Simulation summary

With MACE-MPA-0 (machine-learned potential), we obtain for RhCo [No. 194] a B0 of 226 GPa.
With PET-MAD-S 1.6 (machine-learned potential), we obtain for Al8P4SbAs3 [No. 160] a B0 of 69 GPa.
Calculations on ScGaO3 [No. 12] with MACE-MPA-0 (machine-learned potential) yield a B0 of 148 GPa.
Calculations on Li6CuAl [No. 187] with DFT (PBEsol) yield a B0 of 27 GPa.
With SevenNet-l3i5+D3(BJ) (machine-learned potential), we obtain for Bi2Sb2Se3Te2S [Cm] a B0 of 39 GPa.
Calculations on Ti4C3N [No. 221] with PET-OMAD-S (machine-learned potential) yield a B0 of 262 GPa.
With DFT (PBE), we obtain for Zn2SnSiO6 [No. 8] a B0 of 79 GPa.
Calculations on Ge2SnN4 [No. 11] with PET-MAD-S 1.6+D3(BJ) (machine-learned potential) yield a B0 of 164 GPa.
Experiment gives HgTe (F-43m) a bulk modulus of 43.7 GPa (single crystal, 290 K, from measured single-crystal stiffnesses). Calculations on HgTe [No. 216] with DFT (r2SCAN) yield a B0 of 40 GPa.
Calculations on SnSiC2 [No. 160] with PET-OMat-S (machine-learned potential) yield a B0 of 157 GPa.
With DFT (LDA), we obtain for Ag2InGaTe4 [No. 82] a B0 of 56 GPa.
Calculations on AgAl6 [No. 12] with MACE-MPA-0 (machine-learned potential) yield a B0 of 83 GPa.